Calculated properties

When tetragonal AuCu (space group I41/amd) is calculated with hybrid DFT (HSE06), the density of states within about 0.2 eV of the Fermi energy is 0.224 states/eV per atom and the mean carrier speed at the Fermi energy is 14.00 10⁵ m/s. We ran DFT (r2SCAN) on MgLaAu2Zn2 (space group P-3m1) and found that its density of states within about 0.2 eV of the Fermi energy is 0.563 states/eV per atom, its orientationally averaged unscreened plasma frequency is 4.809 eV, its basal-plane Drude plasma energy ħω_p is 5.262 eV, its Drude ħω_p (c-axis component) is 3.741 eV, its ρ0λ averaged over transport directions is 13.02 10⁻¹⁶ Ω m² and its in-plane ρλ product is 11.40 10⁻¹⁶ Ω m². When hexagonal MnAgGa (space group P63/mmc) (keeping the MnCuGa lattice) is calculated with MS-PBEl, the density of states within about 0.2 eV of the Fermi energy is 0.485 states/eV per atom, the spin polarization P close to the Fermi level is -34.85 % and the maximum spin magnetic moment on a single atom is 3.224 μB. We ran HSEsol on Co3Pt (space group Pm-3m) and found that its density of states within about 0.2 eV of the Fermi energy is 0.319 states/eV per atom, its spin polarization P close to the Fermi level is -60.51 % and its maximum spin magnetic moment on a single atom is 2.165 μB.